Simulation summary

A Ga atom (bonded to 4 O; 3.48 Å from the defect) at interstitial H (charge -1; as H on metal; nearest metals Zn at 1.7 Å, Ga at 1.9 Å, In at 3.0 Å, In at 3.3 Å and Zn at 3.4 Å) in InGaZnO₄ in the amorphous state was studied in DFT-r2SCAN (remark: not checked against measurements; a learned potential made the glass; usually not the lowest form at this charge; without the cell's charged background, about 0.2 eV higher per unit of positive charge; with the core hole its sign may differ), where its initial-state Ga 1s binding energy relative to the average for gallium in the defect-free film equals -0.04 eV and its initial-state contribution to the Ga 1s binding energy shift, referenced to the same atom with no defect present equals -0.04 eV.

Within DFT-r2SCAN, a Ga atom (bonded to 4 O; 2.92 Å from the defect) at interstitial H (charge -1; as a hydroxyl; nearest metals In at 2.7 Å, In at 2.8 Å, In at 2.9 Å, Ga at 2.9 Å and Zn at 3.1 Å) in amorphous In-Ga-Zn-O (In:Ga:Zn = 3:1:1) (remark: not checked against measurements; a learned potential made the glass; it may ionize in a larger cell; metals trap two of the electrons, and in HSE06 such forms are almost never as stable as charge +1; includes a lasting rearrangement of the glass; without the cell's charged background, about 0.2 eV higher per unit of positive charge; with the core hole its sign may differ) is found to have an initial-state Ga 1s binding energy relative to the average for gallium in the defect-free film of 0.07 eV and an initial-state contribution to the Ga 1s binding energy shift, referenced to the same atom with no defect present of 0.20 eV.

Within DFT-r2SCAN, a Ga atom (bonded to 5 O; 2.45 Å from the defect) at interstitial H (charge +1; as a hydroxyl; nearest metals Ga at 2.4 Å, Ga at 2.4 Å, Ga at 2.7 Å, Ga at 2.8 Å and Ga at 3.0 Å) in a-In-Ga-O (cation ratio In:Ga = 1:2) (remark: not checked against measurements; a learned potential made the glass; includes a lasting rearrangement of the glass; without the cell's charged background, about 0.2 eV higher per unit of positive charge; with the core hole its sign may differ) is found to have an initial-state Ga 1s binding energy relative to the average for gallium in the defect-free film of -0.28 eV and an initial-state contribution to the Ga 1s binding energy shift, referenced to the same atom with no defect present of 0.18 eV.

A Ga atom (bonded to 4 O; 3.28 Å from the defect) at interstitial H (charge -1; as a hydroxyl; nearest metals Zn at 2.5 Å, Zn at 2.6 Å, In at 2.7 Å, Ga at 3.0 Å and Zn at 3.0 Å) in amorphous In-Ga-Zn-O (In:Ga:Zn = 1:3:6) was studied in DFT-r2SCAN (remark: not checked against measurements; a learned potential made the glass; it may ionize in a larger cell; metals trap two of the electrons, and in HSE06 such forms are almost never as stable as charge +1; includes a lasting rearrangement of the glass; without the cell's charged background, about 0.2 eV higher per unit of positive charge; with the core hole its sign may differ), where its initial-state Ga 1s binding energy relative to the average for gallium in the defect-free film equals 0.03 eV and its initial-state contribution to the Ga 1s binding energy shift, referenced to the same atom with no defect present equals 0.08 eV.

Within DFT-r2SCAN, a Ga atom (bonded to 5 O; 2.41 Å from the defect) at interstitial H (charge -1; as a hydroxyl; nearest metals Ga at 2.4 Å, Ga at 2.4 Å, Zn at 2.9 Å, Ga at 2.9 Å and Ga at 3.3 Å) in a-Ga-Zn-O (cation ratio Ga:Zn = 5:1) (remark: not checked against measurements; a learned potential made the glass; metals trap two of the electrons, and in HSE06 such forms are almost never as stable as charge +1; without the cell's charged background, about 0.2 eV higher per unit of positive charge; with the core hole its sign may differ) is found to have an initial-state Ga 1s binding energy relative to the average for gallium in the defect-free film of 0.34 eV and an initial-state contribution to the Ga 1s binding energy shift, referenced to the same atom with no defect present of 0.74 eV.

A Ga atom (neighbours O at 1.83, 1.85, 1.88 and 1.88 Å; nearest metal Ga at 2.87 Å; 2.8 Å from the defect) at interstitial H (charge +1; as a hydroxyl; nearest metals Ga at 2.4 Å, In at 2.7 Å, Ga at 2.8 Å, Ga at 3.0 Å and In at 3.2 Å) in a-In-Ga-O (cation ratio In:Ga = 2:1) was studied in DFT-r2SCAN (remark: not checked against measurements; a learned potential made the glass; without the cell's charged background, about 0.2 eV higher per unit of positive charge; with the core hole its sign may differ), where its initial-state Ga 1s binding energy relative to the average for gallium in the defect-free film equals 0.13 eV and its initial-state contribution to the Ga 1s binding energy shift, referenced to the same atom with no defect present equals 0.17 eV.

Within DFT-r2SCAN, a Ga atom (bonded to 5 O; 3.54 Å from the defect) at an O vacancy (charge +2; the missing O was bonded to 3 Ga; nearest metals Ga at 2.1 Å, Ga at 2.4 Å, Ga at 3.0 Å, Ga at 3.2 Å and Ga at 3.5 Å) in Ga₂O₃ in the amorphous state (remark: not checked against measurements; a learned potential made the glass; the structure isn't a minimum in HSE06; includes a lasting rearrangement of the glass; without the cell's charged background, about 0.2 eV higher per unit of positive charge; with the core hole its sign may differ) is found to have an initial-state Ga 1s binding energy relative to the average for gallium in the defect-free film of 0.26 eV and an initial-state contribution to the Ga 1s binding energy shift, referenced to the same atom with no defect present of -0.04 eV.

Within DFT-r2SCAN, a Ga atom (bonded to 4 O; 3.56 Å from the defect) at an O vacancy (charge 0; the missing O was bonded to 1 In and 2 Ga; nearest metals In at 1.4 Å, Ga at 2.0 Å, Ga at 2.5 Å, Zn at 3.5 Å and Ga at 3.5 Å) in amorphous In-Ga-Zn-O (In:Ga:Zn = 2:3:1) (remark: not checked against measurements; a learned potential made the glass; with the core hole its sign may differ) is found to have an initial-state Ga 1s binding energy relative to the average for gallium in the defect-free film of -0.16 eV and an initial-state contribution to the Ga 1s binding energy shift, referenced to the same atom with no defect present of 0.07 eV.

Within DFT-r2SCAN, a Ga atom (bonded to 5 O; 3.75 Å from the defect) at an O vacancy (charge +2; the missing O was bonded to 1 In, 1 Ga and 1 Zn; nearest metals Zn at 2.0 Å, Ga at 2.5 Å, In at 2.5 Å, Zn at 3.2 Å and Ga at 3.6 Å) in amorphous In-Ga-Zn oxide (In:Ga:Zn = 4:2:3) (remark: not checked against measurements; a learned potential made the glass; without the cell's charged background, about 0.2 eV higher per unit of positive charge; with the core hole its sign may differ) is found to have an initial-state Ga 1s binding energy relative to the average for gallium in the defect-free film of 0.20 eV and an initial-state contribution to the Ga 1s binding energy shift, referenced to the same atom with no defect present of 0.20 eV.

A Ga atom (bonded to 4 O; 3.17 Å from the defect) at interstitial H (charge -1; as H on metal; nearest metals Ga at 1.7 Å, Zn at 1.8 Å, Zn at 2.7 Å, Ga at 3.0 Å and Ga at 3.1 Å) in amorphous In-Ga-Zn-O (In:Ga:Zn = 2:2:1) was studied in DFT-r2SCAN (remark: not checked against measurements; a learned potential made the glass; usually not the lowest form at this charge; without the cell's charged background, about 0.2 eV higher per unit of positive charge; with the core hole its sign may differ), where its initial-state Ga 1s binding energy relative to the average for gallium in the defect-free film equals 0.46 eV and its initial-state contribution to the Ga 1s binding energy shift, referenced to the same atom with no defect present equals -0.38 eV.

Within DFT-r2SCAN, a Ga atom (bonded to 4 O; 2.35 Å from the defect) at interstitial H (charge -1; as H on metal; nearest metals In at 1.8 Å, Ga at 2.4 Å, Zn at 2.6 Å, Zn at 2.7 Å and Ga at 3.3 Å) in amorphous In-Ga-Zn-O (In:Ga:Zn = 1:1:4) (remark: not checked against measurements; a learned potential made the glass; usually not the lowest form at this charge; without the cell's charged background, about 0.2 eV higher per unit of positive charge; with the core hole its sign may differ) is found to have an initial-state Ga 1s binding energy relative to the average for gallium in the defect-free film of 0.44 eV and an initial-state contribution to the Ga 1s binding energy shift, referenced to the same atom with no defect present of -0.32 eV.

A Ga atom (bonded to 4 O; 3.64 Å from the defect) at interstitial H (charge -1; as a hydroxyl; nearest metals Zn at 2.4 Å, In at 2.7 Å, Ga at 2.7 Å, Zn at 2.7 Å and In at 2.8 Å) in amorphous In-Ga-Zn-O (In:Ga:Zn = 1:3:2) was studied in DFT-r2SCAN (remark: not checked against measurements; a learned potential made the glass; metals trap two of the electrons, and in HSE06 such forms are almost never as stable as charge +1; includes a lasting rearrangement of the glass; without the cell's charged background, about 0.2 eV higher per unit of positive charge; with the core hole its sign may differ), where its initial-state Ga 1s binding energy relative to the average for gallium in the defect-free film equals -0.30 eV and its initial-state contribution to the Ga 1s binding energy shift, referenced to the same atom with no defect present equals -0.21 eV.

A Ga atom (neighbours O at 1.79, 1.83, 1.92 and 1.93 Å; nearest metal Zn at 2.93 Å; 2.41 Å from the defect) at interstitial H (charge +1; as a hydroxyl; nearest metals Ga at 2.4 Å, Zn at 2.5 Å, Zn at 2.6 Å, Ga at 2.8 Å and Zn at 3.1 Å) in a-Ga-Zn-O (cation ratio Ga:Zn = 1:2) was studied in DFT-r2SCAN (remark: not checked against measurements; a learned potential made the glass; without the cell's charged background, about 0.2 eV higher per unit of positive charge; with the core hole its sign may differ), where its initial-state Ga 1s binding energy relative to the average for gallium in the defect-free film equals 0.40 eV and its initial-state contribution to the Ga 1s binding energy shift, referenced to the same atom with no defect present equals 0.66 eV.

A Ga atom (bonded to 4 O; 2.20 Å from the defect) at interstitial H (charge +1; as a hydroxyl; nearest metals Ga at 2.2 Å, Ga at 2.3 Å, Ga at 2.6 Å, Ga at 2.8 Å and Ga at 3.4 Å) in amorphous Ga-Zn oxide (Ga:Zn = 2:1) was studied in DFT-r2SCAN (remark: not checked against measurements; a learned potential made the glass; without the cell's charged background, about 0.2 eV higher per unit of positive charge; with the core hole its sign may differ), where its initial-state Ga 1s binding energy relative to the average for gallium in the defect-free film equals -0.18 eV and its initial-state contribution to the Ga 1s binding energy shift, referenced to the same atom with no defect present equals 0.34 eV.

A Ga atom (bonded to 4 O; 2.82 Å from the defect) at interstitial H (charge -1; as a hydroxyl; nearest metals In at 2.6 Å, In at 2.7 Å, Zn at 2.8 Å, Ga at 2.8 Å and Zn at 3.2 Å) in amorphous In-Ga-Zn oxide (In:Ga:Zn = 2:1:1) was studied in DFT-r2SCAN (remark: not checked against measurements; a learned potential made the glass; it may ionize in a larger cell; metals trap two of the electrons, and in HSE06 such forms are almost never as stable as charge +1; without the cell's charged background, about 0.2 eV higher per unit of positive charge; with the core hole its sign may differ), where its initial-state Ga 1s binding energy relative to the average for gallium in the defect-free film equals -0.14 eV and its initial-state contribution to the Ga 1s binding energy shift, referenced to the same atom with no defect present equals 0.08 eV.

A Ga atom (bonded to 4 O; 3.90 Å from the defect) at an O vacancy (charge +2; the missing O was bonded to 2 Ga and 1 Zn; nearest metals Zn at 2.2 Å, Ga at 2.3 Å, Ga at 2.3 Å, Ga at 3.0 Å and Ga at 3.2 Å) in amorphous In-Ga-Zn-O (In:Ga:Zn = 1:2:1) was studied in DFT-r2SCAN (remark: not checked against measurements; a learned potential made the glass; without the cell's charged background, about 0.2 eV higher per unit of positive charge; with the core hole its sign may differ), where its initial-state Ga 1s binding energy relative to the average for gallium in the defect-free film equals 0.15 eV and its initial-state contribution to the Ga 1s binding energy shift, referenced to the same atom with no defect present equals 0.07 eV.

A Ga atom (bonded to 5 O; 3.68 Å from the defect) at interstitial H (charge -1; as a hydroxyl; nearest metals Ga at 2.4 Å, Ga at 2.5 Å, In at 2.6 Å, Ga at 2.7 Å and In at 2.9 Å) in amorphous In-Ga-Zn-O (In:Ga:Zn = 1:4:1) was studied in DFT-r2SCAN (remark: not checked against measurements; a learned potential made the glass; metals trap two of the electrons, and in HSE06 such forms are almost never as stable as charge +1; includes a lasting rearrangement of the glass; without the cell's charged background, about 0.2 eV higher per unit of positive charge; with the core hole its sign may differ), where its initial-state Ga 1s binding energy relative to the average for gallium in the defect-free film equals -0.54 eV and its initial-state contribution to the Ga 1s binding energy shift, referenced to the same atom with no defect present equals -0.29 eV.

Within DFT-r2SCAN, a Ga atom (bonded to 4 O; 3.76 Å from the defect) at interstitial H (charge +1; as a hydroxyl; nearest metals Ga at 2.4 Å, In at 2.7 Å, In at 2.8 Å, Ga at 3.1 Å and Ga at 3.3 Å) in a-In-Ga-O (cation ratio In:Ga = 1:1) (remark: not checked against measurements; a learned potential made the glass; without the cell's charged background, about 0.2 eV higher per unit of positive charge; with the core hole its sign may differ) is found to have an initial-state Ga 1s binding energy relative to the average for gallium in the defect-free film of 0.13 eV and an initial-state contribution to the Ga 1s binding energy shift, referenced to the same atom with no defect present of 0.14 eV.

Within DFT-r2SCAN, a Ga atom (bonded to 4 O; 3.73 Å from the defect) at interstitial H (charge -1; as a hydroxyl; nearest metals Ga at 2.5 Å, Ga at 2.6 Å, Zn at 2.7 Å, Zn at 2.7 Å and Zn at 3.0 Å) in amorphous In-Ga-Zn oxide (In:Ga:Zn = 2:1:2) (remark: not checked against measurements; a learned potential made the glass; it may ionize in a larger cell; metals trap two of the electrons, and in HSE06 such forms are almost never as stable as charge +1; includes a lasting rearrangement of the glass; without the cell's charged background, about 0.2 eV higher per unit of positive charge; with the core hole its sign may differ) is found to have an initial-state Ga 1s binding energy relative to the average for gallium in the defect-free film of -0.06 eV and an initial-state contribution to the Ga 1s binding energy shift, referenced to the same atom with no defect present of 0.03 eV.

Within DFT-r2SCAN, a Ga atom (neighbours O at 1.93, 1.93, 1.99 and 2.03 Å; H at 1.66 Å; nearest metal Zn at 3.12 Å; 1.66 Å from the defect) at an O vacancy holding two H (charge 0; as two H on metals; the missing O was bonded to 3 In and 1 Ga; nearest metals Ga at 1.9 Å, In at 2.3 Å, In at 2.3 Å, In at 2.4 Å and In at 3.5 Å) in amorphous In-Ga-Zn-O (In:Ga:Zn = 5:1:3) (remark: not checked against measurements; a learned potential made the glass; with the core hole its sign may differ) is found to have an initial-state Ga 1s binding energy relative to the average for gallium in the defect-free film of 0.38 eV and an initial-state contribution to the Ga 1s binding energy shift, referenced to the same atom with no defect present of 0.32 eV.

Within DFT-r2SCAN, a Ga atom (bonded to 5 O; to 6 O without the defect; 2.06 Å from the defect) at an O vacancy (charge 0; the missing O was bonded to 3 In and 1 Ga; nearest metals In at 1.4 Å, Ga at 2.1 Å, In at 2.3 Å, In at 2.6 Å and Zn at 3.3 Å) in amorphous In-Ga-Zn-O (In:Ga:Zn = 3:2:1) (remark: not checked against measurements; a learned potential made the glass; it may ionize in a larger cell; with the core hole its sign may differ) is found to have an initial-state Ga 1s binding energy relative to the average for gallium in the defect-free film of 0.12 eV and an initial-state contribution to the Ga 1s binding energy shift, referenced to the same atom with no defect present of 0.39 eV.

A Ga atom (bonded to 4 O; 2.51 Å from the defect) at interstitial H (charge +1; as a hydroxyl; nearest metals Zn at 2.5 Å, Ga at 2.5 Å, In at 2.6 Å, In at 2.8 Å and In at 2.9 Å) in amorphous In-Ga-Zn oxide (In:Ga:Zn = 3:1:2) was studied in DFT-r2SCAN (remark: not checked against measurements; a learned potential made the glass; without the cell's charged background, about 0.2 eV higher per unit of positive charge; with the core hole its sign may differ), where its initial-state Ga 1s binding energy relative to the average for gallium in the defect-free film equals 0.11 eV and its initial-state contribution to the Ga 1s binding energy shift, referenced to the same atom with no defect present equals 0.08 eV.